Simulation summary

## I4/m Ti5Se4(100)/P2_13 RuSi(110) junction
r2SCAN+rVV10 results
shortest distance across: 2.39 Å
interface dipole: -1.84 eV

## P6_3/mmc La(0001)/I-42d MgSiAs2(110) junction
r2SCAN+rVV10 results
shortest distance across: 2.88 Å
interface dipole: -0.96 eV

## Pm-3m NiAl(111) on Pnma Sr2Si(100)
r2SCAN+rVV10 results
shortest distance across: 2.34 Å
interface dipole: 2.48 eV

## I4/mcm CuAl2(110)/Fm-3m LiI(100) junction
r2SCAN+rVV10 results
shortest distance across: 2.81 Å
interface dipole: 0.55 eV